Computed values

| crystal | case | functional | remark | quadrupole coupling eQVzz/h of ⁹¹Zr [MHz] | net spin on the atom (in its Voronoi cell) [electrons] |
|---|---|---|---|---|---|
| baddeleyite (O2Zr) | arsenic atom occupying an oxygen lattice site, charge 0, spin 1/2, on the O site with 3 Zr at a mean 2.09 Å, about C1 symmetry, nucleus: Zr with 6 O at 2.03 to 2.27 Å and 1 As at 2.83 Å, 2.83 Å from the atom with the most spin | DD-PBE0 on HSE06 geometries | this charge is never the stable one | -35.3 | 0.046 |